Calculated properties

DFT-PBE run on Nb2C(11-20) in P-3m1, d_slab = 6.3 Å finished: near-Fermi-level density of states (DOS, window half-width ≈ 0.2 eV) = 0.876 states/eV per atom